Calculated properties

1. AuNbTi [P4/nmm, tetragonal]: SevenNet-0 (machine-learned potential) lowest zone-center optical phonon frequency (negative if imaginary) 50.96 cm-1